cubic Cu4ICl3 (P-43m), -3% biaxial strain in the (111) plane, other dimensions held by r2SCAN meta-GGA => effective mass of electrons 0.27 m₀